DFT results

According to r2SCAN+rVV10, Bi2OS2 (space group #129) has a magnetization M of 0.00 μB/atom. According to r2SCAN meta-GGA, MgTi2Cu2P4 (space group P-3m1) has a magnetization M of 0.00 μB/atom.